Computed values

We ran LDA on r2SCAN+rVV10 geometries on an unsupported (101) nanosheet comprising 6 cationic layers of t-HfO2 (P42/nmc) (indexed on a 3.6 × 3.6 × 5.2 Å cell, bare, doped with 1 Si for Hf per 45 Å² cell, dopants in the second cation layer) (remark: not checked against measurements) and found that its solution energy (taking up α-cristobalite and giving off monoclinic HfO2) is 0.591 eV per Si and its change on doping in the vacuum-level step (face near the dopants minus far face) is 0.16 eV.